We ran r2SCAN meta-GGA on AgFe4Zr [No. 216] and found that its unscreened free-carrier plasma energy ħω_p is 3.18 eV, its lowest plasmon energy is 13.15 eV, its plasmonic quality factor −ε1/ε2 at 633 nm is 0.23, its solar-weighted absorptance of an optically thick sample is 38 %, its visible transmittance T_vis at a film thickness of 10 nm is 22 % and its mean imaginary dielectric constant ε₂ due to interband transitions at wavelengths of 800 to 2500 nm is 56. We ran r2SCAN meta-GGA on Ni10ScSr [No. 47] and found that its volume is 13.3 Å3/atom. We ran r2SCAN meta-GGA on AlYbLiCl6 [No. 163] and found that its EFG Vzz (Al) is -0.009 ×10²¹ V/m², its ηQ(Al) is 0.00, its absolute value of the nuclear quadrupole coupling constant of aluminum is 0.032 MHz, its highest Al NQR frequency is 0.010 MHz, its EFG Vzz (Cl) is 11.0 ×10²¹ V/m² and its ηQ(Cl) is 0.55. We ran r2SCAN+rVV10 on FeMnNiS3 [No. 11] and found that its second-order elastic constant C44 is 32.6 GPa, its second-order elastic constant C55 is 26.6 GPa, its second-order elastic constant C66 is 20.8 GPa, its second-order elastic constant C15 is 7.7 GPa, its second-order elastic constant C25 is 7.5 GPa and its second-order elastic constant C35 is 26.8 GPa.